compound	space group	functional	remark	E_mix (ref. In4TeSeS2 and Ga4TeSeS2, both P3m1) [meV/atom]
In3Ga5Te2Se2S4	P3m1	PBE+D3(BJ)	doubtful: the cell and its end members may not have kept one structure	27.59
In5Ga3Te2Se2S4	P3m1	DFT (LDA)	doubtful: it includes the strain energy of another functional's geometry	15.48